Computed values

RPBE on r2SCAN geometries gives one impact of a neutral 25 eV Ar atom on clean W(110) dosed with 7.1 Cl atoms per nm² (incident along the normal, on a line that passes 1.48 Å from Cl 1.9 Å above the top and 0.57 Å from W at the top, slab at 0 K, at the moment of the greatest force on the projectile) (remark: not checked against measurements; one trajectory, not a mean) a potential energy with respect to the substrate at rest and the projectile at infinite separation of 13.11 eV.

HSE06//r2SCAN+rVV10 gives GaN(10-10):NH₂,H (one NH₂ per top Ga, one H per top N) with 4.1 NH₂ nm⁻² → Cl (0.99 nm² cell) a vacuum potential energy step change from the unmodified surface, relative to the deep-slab potential of 0.78 eV.